Simulation summary

Within GGA-PBEsol, GaInAsSb (P2221) is found to have a volume of 28 Å³ per atom. Within MACE-MPA-0 (machine-learned potential), Pb2AgCuNi4 (Pmm2) (superlattice, 1/1 stacking) is found to have a formation energy from the elements of 0.2 eV per atom. Mg2SeS (Pca21) (superlattice, 2/2 stacking) was studied in r²SCAN, where its effective mass of electrons equals 0.24 m0. Within r²SCAN, PbSnHf (Amm2) (superlattice, 1/1 stacking) is found to have a calculated density of 11.71 g/cc, a mean nearest-neighbour distance of 3.035 Å, a cell parameter a of 4.293 Å, a cell length b of 4.209 Å, a length of lattice vector c of 15.84 Å and an avg. distance from Sn to its 12 NNs of 3.268 Å. Ag2Zn4NiFe (P4/mmm) was studied in GGA-PBEsol, where its volume equals 13 Å³ per atom. Within PET-OMAD-S (machine-learned potential), Pd4W (I4/m) is found to have a volume of 15 Å³ per atom. Within GW (G0W0@r²SCAN), Nb2KRbO6 (Amm2) (superlattice, 2/2 stacking) is found to have a theoretical bandgap of 3.9 eV. Cu4RhTi (F-43m) was studied in r²SCAN (remark: doubtful: the average over energy may be far from the value at the Fermi level itself, and can even change the other way), where its DOS within ~0.4 eV of E_F equals 0.613 states/eV per atom.